{"compound": "dissociation of SiCl2F2* into SiCl2F* and F* on the Si-terminated HfSi(210) surface (lattice parameters b < c < a)", "method": "rev-vdW-DF2", "remark": "not checked against measurements", "ΔE_r (each adsorbed species calculated separately) [eV]": -1.72}